Computed values

Compound	System	Method	Remark	Result
cleavage of the Si–Si bond in the Si cluster model Si(SiH3)2F-SiH3 by aqueous HF2⁻	3 extra explicit H2O, [etchant] = 1 M, associative pathway	ωB97M-V/C-PCM//B3LYP-D4	this method missed its lab check; the change with temperature is unreliable; B3LYP-D4 and ωB97M-V disagree, so the saddle may be misplaced	log10 of the per-bond transition state theory rate in s⁻¹ at 80 °C in 1 M etchant 0.0
aqueous V-O scission with H2O2 as the etching species (no O-O cleavage, VO(OH)2-OVO(OH)2 cluster for V2O5)	explicit solvation by 3 further H2O, 1 mol dm⁻³ etchant, mechanism in which the metal first coordinates the new ligand	PBE0-D3(BJ)/SMD//B3LYP-D4	this method missed its lab check; the change with temperature is unreliable; the metal has fewer neighbors than in many solids, so may react far more easily than its film; the metal may hold too few waters; ωB97M-V's barriers on metals are below measured ones; forms with a further bridge, which can be much lower, were left out	log10 of the per-bond transition state theory rate in s⁻¹ at 80 °C in 1 M etchant 3.3
NH3-assisted hydrolysis of the Si–Ge bond in the SiGe cluster model Si(GeH3)(OH)2-GeH3 in aqueous solution	3 extra explicit H2O, [etchant] = 1 M, associative pathway	LC-ωPBE-D3(BJ)/SMD//B3LYP-D4	this method missed its lab check; the change with temperature is unreliable; ωB97M-V's barriers for Ge and SiGe are far above those from measured etch rates	log10 of the per-bond transition state theory rate in s⁻¹ at 80 °C in 1 M etchant 2.6
aqueous Si(OSiH3)3-OH + HF reaction (Si–O cleavage, SiO2 cluster model)	3 extra explicit H2O, [etchant] = 1 M, associative pathway	PBE0-D3(BJ)/SMD//B3LYP-D4	this method missed its lab check; the change with temperature is unreliable	log10 of the per-bond transition state theory rate in s⁻¹ at 80 °C in 1 M etchant 1.7
the aqueous oxidation of the Si-H bond of SiH2F-H by H2O2	3 further explicit waters, etchant at 1 mol/L, multistep oxidation	DLPNO-CCSD(T)/CBS//B3LYP-D4 plus ωB97M-V/SMD solvation	this method missed its lab check; the change with temperature is unreliable	log10 of the per-bond transition state theory rate in s⁻¹ at 80 °C in 1 M etchant -4.1
H3PO4-induced Si–O bond rupture in the HSQ model compound SiH2(OH)–OSiH3 in aqueous media	3 extra explicit H2O, [etchant] = 1 M, associative pathway	ωB97M-V/C-PCM//B3LYP-D4	this method missed its lab check; the change with temperature is unreliable	log10 of the per-bond transition state theory rate in s⁻¹ at 80 °C in 1 M etchant 2.1; log10 of the per-bond transition state theory rate in s⁻¹ at 160 °C in 1 M etchant 2.1
splitting of the Si–Br bond in Si(SiH3)3–Br (a cluster mimicking Si after halogen-based etching) by molecular water under aqueous conditions	+3 explicit H2O, pure H2O, associative	r2SCAN-D4/SMD//B3LYP-D4	this method missed its lab check; the change with temperature is unreliable; rough, as its top isn't a saddle	common logarithm of the transition-state theory (TST) rate per bond per second in pure water at 80 °C 8.0; common logarithm of the transition-state theory (TST) rate per bond per second in pure water at 160 °C 7.7
Si–C bond cleavage by aqueous HF2⁻ in the low-k organosilicate cluster model SiF3-CH3	1 further explicit water, etchant at 1 mol/L, associative path	PBE0-D3(BJ)/SMD//B3LYP-D4	this method missed its lab check; the change with temperature is unreliable; B3LYP-D4 and ωB97M-V disagree, so the saddle may be misplaced; with so few waters the separated reactants lie too high, so the etchant seems too reactive	log10 of the per-bond transition state theory rate in s⁻¹ at 80 °C in 1 M etchant -8.1
reaction of aqueous HF with Ga(OH)2(H2O)-OSn(OH)3 (a model cluster for oxides of In, Ga, Zn or Sn, including IGZO and ITO) that breaks the Ga-O bond	explicit solvation by 3 further H2O, 1 mol dm⁻³ etchant, mechanism in which the metal first coordinates the new ligand	LC-ωPBE-D3(BJ)/SMD//B3LYP-D4	this method missed its lab check; the change with temperature is unreliable; the metal has fewer neighbors than in many solids, so may react far more easily than its film; the metal may hold too few waters; ωB97M-V's barriers on metals are below measured ones; forms with a further bridge, which can be much lower, were left out	log10 of the per-bond transition state theory rate in s⁻¹ at 80 °C in 1 M etchant 5.3
the aqueous cleavage of the B-N bond of B(OH)2-NHSiH3 (a cluster model of SiBN) by acid hydrolysis with H3O⁺	3 further explicit waters, etchant at 1 mol/L, associative path	DLPNO-CCSD(T)/CBS//B3LYP-D4 plus ωB97M-V/SMD solvation	this method missed its lab check; the change with temperature is unreliable	log10 of the per-bond transition state theory rate in s⁻¹ at 80 °C in 1 M etchant 4.0; log10 of the per-bond transition state theory rate in s⁻¹ at 160 °C in 1 M etchant 4.0
aqueous NbO(OH)2-ONbO(OH)2 + HF reaction (Nb–O cleavage, Nb2O5 cluster model)	explicit solvation by 3 further H2O, 1 mol dm⁻³ etchant, mechanism in which the metal first coordinates the new ligand	r2SCAN-D4/SMD//B3LYP-D4	this method missed its lab check; the change with temperature is unreliable; a lower path may exist; the metal has fewer neighbors than in many solids, so may react far more easily than its film; the metal may hold too few waters; ωB97M-V's barriers on metals are below measured ones; forms with a further bridge, which can be much lower, were left out	log10 of the per-bond transition state theory rate in s⁻¹ at 80 °C in 1 M etchant 2.7
aqueous-phase silicon–nitrogen bond scission by HF in silicon oxynitride modeled as the Si(OSiH3)(NH2)2-NHSiH3 cluster	3 extra explicit H2O, [etchant] = 1 M, associative pathway	PBE0-D3(BJ)/SMD//B3LYP-D4	this method missed its lab check; the change with temperature is unreliable; probably overstates the barrier, as another protonated group would leave first; ωB97M-V's Si-N barriers are far below those from measured etch rates	log10 of the per-bond transition state theory rate in s⁻¹ at 80 °C in 1 M etchant 3.7
Si–O bond cleavage in the silicon oxynitride cluster model Si(OSiH3)2(NH2)-OSiH3 by HF together with H3O⁺ in aqueous solution	associative mechanism, 3 additional explicit waters, preformed etchant complex at 1 mol/L	PBE0-D3(BJ)/SMD//B3LYP-D4	this method missed its lab check; the change with temperature is unreliable; probably overstates the barrier, as another protonated group would leave first	log10 of the Eyring rate constant per bond (s⁻¹) at 80 °C and 1 M preassociated etchant 6.5
aqueous-phase oxidative attack of H2O2 on the Ge–Ge bond of a GeH(GeH3)(OH)-GeH3 cluster representing germanium	stepwise oxidative pathway, 1 M etchant, 3 added explicit waters	r2SCAN-D4/SMD//B3LYP-D4	this method missed its lab check; the change with temperature is unreliable; ωB97M-V's barriers for Ge and SiGe are far above those from measured etch rates	log10 of the per-bond transition state theory rate in s⁻¹ at 80 °C in 1 M etchant -4.6
reaction in which H2O2 in water oxidizes the germanium–silicon bond of the SiGe model cluster Ge(SiH3)(OH)2-SiH3	no further explicit waters, etchant at 1 mol/L, one-step oxidation	LC-ωPBE-D3(BJ)/SMD//B3LYP-D4	this method missed its lab check; the change with temperature is unreliable; B3LYP-D4 and ωB97M-V disagree, so the saddle may be misplaced; a lower path may exist; ωB97M-V's barriers for Ge and SiGe are far above those from measured etch rates	log10 of the per-bond transition state theory rate in s⁻¹ at 80 °C in 1 M etchant -16.1
Si–C bond cleavage by aqueous OH⁻ in the low-k organosilicate cluster model Si(OH)3-CH3	3 extra explicit H2O, [etchant] = 1 M, associative pathway	ωB97M-V/C-PCM//B3LYP-D4	this method missed its lab check; the change with temperature is unreliable	log10 of the per-bond transition state theory rate in s⁻¹ at 80 °C in 1 M etchant -5.6